Within r²SCAN, Pd(Ti) in TiSi [Pnma] is found to have a Bader charge of Pd of -0.52 e, a magnetic moment of Pd of 0 μB, a relaxation volume of 0.8 Å³, a shortest Pd-Si distance of 2.50 Å and a shortest Pd-Ti distance of 3.16 Å.